{"compound": "PtPdHf10", "space_group": "C2/m", "method": "DFT-PBEsol", "energy of formation [eV per atom]": -0.24}